Simulation summary

Formula, Symmetry, Functional, net magnetization [Bohr magnetons per atom]
AgMg2InS4, Cm, DFT-r2SCAN, 0.00